At the DFT (PBEsol) level, monoclinic Sn4GeSi7 (Pm) (ε_biax = -3% in the (001) plane) shows a cell volume per atom of 23.4 Å3/atom.
At the DFT (PBEsol) level, monoclinic YSc2GaN4 (Cm) shows a formation energy per atom of -1.48 eV atom⁻¹.
According to PET-MAD-S 1.6 (machine-learned potential), trigonal AgBaGaF6 (P312) (remark: without LO-TO splitting) has a highest phonon wavenumber at q = 0 (without LO–TO splitting) of 530 1/cm.
At the PET-OMat-S (machine-learned potential) level, tetragonal ordered Nb0.75Ta0.25Co3 (P4/mmm) shows a cell volume per atom of 12.1 Å3/atom.
According to revPBE, Zr2CTl MAX phase (cell parameters taken from Zr2CSn) has an electronic density of states near the Fermi level (within about 0.2 eV) of 0.315 states/eV per atom.
According to DFT (PBEsol), rock salt CdTe has a bulk modulus K of 56 GPa. Measurements on it find a bulk modulus of 68.7 GPa (6-coordinate, high-pressure phase).
At the PET-MAD-S 1.6 (machine-learned potential) level, Mg2TiSiO6 (R3) (+0.8% biaxial strain in the (10-10) plane) shows a cell volume per atom of 9.6 Å3/atom.
At the DFT (PBE) level, trigonal In3AlGa2N6 (P31m) (+3% strain along [0001], no Poisson relaxation) shows a reciprocal of the direction-averaged inverse hole effective mass of 0.211 m_e.
At the rev-vdW-DF2 level, Pb2SSe (Amm2) shows a formation energy per atom of -0.57 eV atom⁻¹.
According to DFT (PBEsol), orthorhombic HfZrSnSiO8 (Pmmm) has a volumetric mass density of 6.590 g/cm3, an average nearest-neighbour interatomic distance of 1.967 Å, a cell length a of 3.094 Å, a cell length b of 6.609 Å, a c-axis length of 6.710 Å and a ⟨d_NN⟩ (Zr site, 6-fold coordination) of 2.089 Å.
According to PET-OMat-S (machine-learned potential), Ru3Rh (Pmm2) has a formation energy per atom of 0.01 eV atom⁻¹.
According to rev-vdW-DF2, trigonal ZrPtS2Se2 (P3m1) has a formation energy per atom of -0.97 eV atom⁻¹.